Calculated properties

We ran r2SCAN on Pt2Ga3 [P-3m1] and found that its rms displacement at 298 K (Pt, c) is 0.082 Å, its rms displacement at 298 K (Pt, perpendicular to c) is 0.087 Å, its rms displacement at 298 K (Ga, c) is 0.096 Å and its rms displacement at 298 K (Ga, perpendicular to c) is 0.090 Å. When BaMnO6Rh [P312] is calculated with r2SCAN, the rms displacement at 298 K (Ba, c) is 0.077 Å, the rms displacement at 298 K (Ba, perpendicular to c) is 0.107 Å, the rms displacement at 298 K (Mn, c) is 0.087 Å, the rms displacement at 298 K (Mn, perpendicular to c) is 0.068 Å, the rms displacement at 298 K (Rh, c) is 0.083 Å and the rms displacement at 298 K (Rh, perpendicular to c) is 0.064 Å. We ran r2SCAN on As4Nd2O9 [P-1] and found that its rms displacement at 298 K (O, a) is 0.139 Å, its rms displacement at 298 K (O, b) is 0.103 Å and its rms displacement at 298 K (O, c) is 0.153 Å. We ran r2SCAN on Ba2Mg2B2TeO10 [Cmce] and found that its rms displacement at 298 K (O, a) is 0.110 Å, its rms displacement at 298 K (O, b) is 0.088 Å and its rms displacement at 298 K (O, c) is 0.075 Å.